Simulation summary

* polar Pca2₁ phase of HfO₂ with 6.25 cat.% Nd and compensating vacancies on 1.56% of O sites, clamped to the polar phase's (111) plane at -2% biaxial strain, in its own lowest orientation, one quasi-random Hf30Nd2O63 cell: HSE06 on r²SCAN+rVV10 geometries (remark: not checked against measurements; 4f levels left out) highest filled level relative to the polar Pca21 film's (aligned at the anions) -0.01 eV, lowest empty level relative to the polar Pca21 film's (aligned at the anions) 0.01 eV
* GaN(0001) with three Cl for every four top Ga atoms, one impact of a neutral 50 eV Ar atom, incident along the normal, aimed at a point 0.1 Å from the highest atom, which is Cl, on a line that passes 0.13 Å from Cl 2.1 Å above the top and 0.40 Å from Ga at the top, slab at 0 K, at the moment of the greatest force on the projectile: r²SCAN+rVV10 on r²SCAN geometries (remark: not checked against measurements; one trajectory, not a mean) potential energy (relative to the slab at rest and the projectile far away) 26.06 eV
* sapphire (aluminum(III) oxide), Zn–Cl defect pair (Zn_Al–Cl_O), in its lowest form at each charge: HSE06 (remark: not checked against measurements) relaxation volume (charge 0) 16.1 Å³, slope of the formation energy with tensile biaxial strain in the (001) plane (charge 0) -418 meV/%, slope of the formation energy with tensile strain under uniaxial stress along [100] (charge 0, minimum over orientations) -160 meV/%, slope of the formation energy with tensile strain under uniaxial stress along [100] (charge 0, maximum over orientations) -126 meV/%
* amorphous 2:1:2 indium-gallium-zinc oxide, Zn atom (neighbours O at 1.94, 1.97, 1.98 and 2.00 Å; nearest metal Ga at 3.00 Å; 2.6 Å from the defect) at interstitial H (charge +1; as a hydroxyl; nearest metals Ga at 2.5 Å, Ga at 2.5 Å, Zn at 2.6 Å, In at 2.7 Å and In at 2.7 Å): r²SCAN (remark: not checked against measurements; a learned potential made the glass; includes a lasting rearrangement of the glass; without the cell's charged background, about 0.2 eV higher per unit of positive charge; with the core hole its sign may differ) initial-state Zn 1s binding-energy shift (relative to its element's mean in the defect-free film) -0.12 eV, initial-state Zn 1s binding-energy shift (relative to the same atom without the defect) -0.39 eV
* OH-terminated m-HfO₂(1̄11) (terminal OH: 2.3 nm⁻², bridging OH: 2.3 nm⁻²), C atom (bonded to O and 3 C) of intact adsorbed tBuOH, coverage 0.76 per nm²: PBEsol ΔSCF on r²SCAN+rVV10 geometries (remark: not checked against measurements) core-level C 1s binding-energy shift (relative to C bonded to O and 3 C in gaseous tBuOH) -0.37 eV
* wurtzite aluminium nitride, Sc–Ca defect pair (Sc_Al–Ca_Al), charge -1: r²SCAN Bader charge of N (one atom 1.4 Å from the defect's centre) -2.13 e, Bader charge of N (one atom 2.1 Å from the defect's centre) -2.27 e, Bader charge of N (one atom 2.7 Å from the defect's centre) -2.31 e, Bader charge of Al (one atom 2.7 Å from the defect's centre) 2.40 e, Bader charge of N (one atom 2.8 Å from the defect's centre) -2.31 e, Bader charge of Al (one atom 2.8 Å from the defect's centre) 2.40 e
* Ga-Zn-O in the amorphous phase (Ga:Zn at. ratio 5:1), Ga atom (bonded to 4 O; 3.88 Å from the defect) at an O vacancy (charge +2; the missing O was bonded to 3 Ga; nearest metals Ga at 2.0 Å, Ga at 2.1 Å, Ga at 2.7 Å, Ga at 2.7 Å and Zn at 3.2 Å): HSE06 on r²SCAN geometries (remark: such values missed their lab check; a learned potential made the glass) quadrupole coupling C_Q of ⁷¹Ga 18.0 MHz
* TaN (tantalum(III) nitride) in P6̄m2, iodine trapped by the nitrogen vacancy: RPBE on rescaled r²SCAN geometries (remark: not checked against measurements; the small cell strains the interstitial, raising its energy; the small cell strains the trapped impurity, raising its energy) log10 of the vacancies per host atom needed to trap half of the I (100 °C) -103.2, log10 of the vacancies per host atom needed to trap half of the I (400 °C) -57.0, log10 of the vacancies per host atom needed to trap half of the I (800 °C) -35.6
* Ti2AlC in P63/mmc, interstitial N, most stable site, N next to 3 Al and 2 Ti: r²SCAN vibrational energy ħω of N in the fixed host (lowest of three modes) 54 meV, vibrational energy ħω of N in the fixed host (middle of three modes) 69 meV, vibrational energy ħω of N in the fixed host (highest of three modes) 69 meV
* amorphous 3:1:2 indium-gallium-zinc oxide, In atom (bonded to 6 O; 3.73 Å from the defect) at an O vacancy holding one H (charge -1; as H on metal; the missing O was bonded to 3 In and 1 Ga; nearest metals In at 2.0 Å, Ga at 2.1 Å, In at 2.2 Å, In at 2.2 Å and Zn at 3.3 Å): r²SCAN (remark: such values missed their lab check, which had only other elements; a learned potential made the glass; it may ionize in a larger cell; metals trap two of the electrons, and in HSE06 such forms are almost never as stable as charge +1) quadrupole coupling C_Q of ¹¹⁵In -408 MHz, field-gradient asymmetry η 0.73
* a P vacancy near the interface of pseudomorphic In0.5Ga0.5P on GaAs(001), 0.7 Å into the In0.5Ga0.5P from interface 1, at a site bonded to 3 Ga + 1 In: HSE06 (remark: one site in one model; this method missed its lab check) isotropic Ga-69 hyperfine coupling of the atom with the most spin (charge state 0) 1374.8 MHz
* In-Zn-O in the amorphous phase (In:Zn at. ratio 1:2), O atom (bonded to 1 In and 3 Zn at 1.95 to 2.26 Å), defect-free, quenched sample 7: HSE06 on r²SCAN geometries (remark: such values missed their lab check; a learned potential made the glass; the sign means little, as η is near 1) quadrupole coupling C_Q of ¹⁷O -2.84 MHz
* silylation channel of the gas-phase MoO₂F₂ + Si₂Cl₆ reaction leading to MoO₂(SiCl₃)F + SiCl₃F: ωB97X-D3(BJ) (remark: a species has a lower, rearranged form) Mo-Si distance (new bond in the first product) 2.54 Å, Mo-Si Mayer bond order (new bond in the first product) 0.90, Hirshfeld charge on the Mo in the first product 0.87 e
* bare Rh(111), band of the in-plane vibration of H bonded to three Rh (8 modes per cell) at the reacting site after the step SiH3* → SiH2* + H* (earlier: SiH4 dissociates at its bond to H), 1.0 nm² cell: PBEsol (remark: such values missed their lab check in r2SCAN+rVV10; two H had left the Si atom beforehand, which the equation doesn't show; the product may have lower forms) harmonic wavenumber (intensity-weighted mean) 818 cm-1
* F-covered Si₀.₅Ge₀.₅(100) surface (2×1, 1 F on each dimer atom), etch step (*Si)2SiF2 + F2(g) → (*Si)SiF3 + *SiF (F2 breaking the Si-Si back bond; once the site has reacted with 1 F2), at the Si that starts bonded to F at 1.59, F at 1.59, Si at 2.33 and Si at 2.34 Å, whose 2.34 Å bond breaks, 1.22 nm² cell: r²SCAN+rVV10 (remark: one random arrangement of the alloy) change in the cell's outward dipole (after the step, with any gaseous product gone, from the surface before the step) -0.02 e Å
* Dy2O3 in Ia-3, interstitial F: DD-RSH-CAM distance from the F atom to its nearest neighbour, Dy (charge +1) 2.33 Å
* amorphous In-Ga-Zn oxide (In:Ga:Zn = 1:4:1), Ga atom (bonded to 4 O at 1.82 to 1.89 Å) (the lower in coupling of 2 such), defect-free, quenched sample 6: HSE06 on r²SCAN geometries (remark: such values missed their lab check; a learned potential made the glass) quadrupole coupling C_Q of ⁷¹Ga -22.6 MHz
* splitting of adsorbed CHCHCHC into adsorbed CCHCHC and one hydrogen adatom on the silicon-terminated (101̄1) plane of hexagonal MoSi₂: optB88-vdW//rev-vdW-DF2 (remark: not checked against measurements) reaction energy (each species adsorbed separately) 0.04 eV
* amorphous In-Ga oxide (In:Ga = 3:1), H atom (of a hydroxyl; nearest O at 1.015 and 1.54 Å; its O has Ga at 1.95 Å (which has 3 O), In at 2.16 Å (5 O)) at interstitial H (charge -1; as a hydroxyl; nearest metals Ga at 2.3 Å, In at 2.4 Å, Ga at 2.6 Å, In at 2.6 Å and In at 3.4 Å): r²SCAN (remark: such values missed their lab check, which had only other elements; a learned potential made the glass; it may ionize in a larger cell; metals trap two of the electrons, and in HSE06 such forms are almost never as stable as charge +1) quadrupole coupling C_Q of ²H 0.156 MHz, field-gradient asymmetry η 0.15
* Ta(110) surface, no adsorbates or surface termination groups, reaction WCl5 → WCl4* + Cl* (dissociative adsorption), 1.23 nm² cell: r²SCAN+rVV10 (remark: this method missed its lab check on barriers; no saddle was found; the barrier from the intact adsorbed state is unknown) activation barrier (from the start of the path) 0.00 eV
* amorphous 3:2:1 indium-gallium-zinc oxide, Zn atom (bonded to 4 O; 3.44 Å from the defect) at interstitial H (charge +1; as a hydroxyl; nearest metals In at 2.4 Å, In at 2.6 Å, Ga at 3.0 Å, In at 3.1 Å and In at 3.3 Å): r²SCAN (remark: not checked against measurements; a learned potential made the glass; without the cell's charged background, about 0.2 eV higher per unit of positive charge; with the core hole its sign may differ) initial-state Zn 1s binding-energy shift (relative to its element's mean in the defect-free film) 0.19 eV, initial-state Zn 1s binding-energy shift (relative to the same atom without the defect) 0.02 eV
* free-standing (101̄1) film of 6 cation layers cut from hexagonal (P-3m1) La₂O₃, indexed on a 3.9 × 3.9 × 6.1 Å cell, 2×1 cell, with 3 HF taken up on each face per 55 Å² cell: one-shot HSE06 on r²SCAN+rVV10 orbitals and geometries (remark: not checked against measurements; sensitive to the arrangement of H; the k-mesh can miss a band edge) electron affinity (from the bulk band edge, mean of both faces) 1.50 eV
* InGaZnO₄ (indium gallium zinc oxide) in P2/m, F–Hf defect pair (Fᵢ–Hf_In), with its cations ordered, on the In site with 6 O neighbours at a mean 2.19 Å, net spin 1 μB at charge +1 and 0 μB at charge 0, in a metastable form at charge 0: HSE06 (remark: such values missed their lab check) relaxation energy (charge +1, from the geometry of charge 0) 1.39 eV, Huang Rhys factor (charge +1, from the geometry of charge 0) 44, effective phonon energy (charge +1, along the +1/0 configuration coordinate) 28 meV, relaxation energy (charge 0, from the geometry of charge +1) 1.70 eV, Huang Rhys factor (charge 0, from the geometry of charge +1) 52, effective phonon energy (charge 0, along the +1/0 configuration coordinate) 30 meV
* Mo(CH₃)F₅···In(CH₃)₂F product complex formed by gas-phase ligand exchange between MoF₆ and In(CH₃)₃, singlet: PW6B95-D3(BJ)//ωB97X-D3(BJ) (remark: not checked against measurements) enthalpy at 298 K relative to the separated reactants -133.2 kJ/mol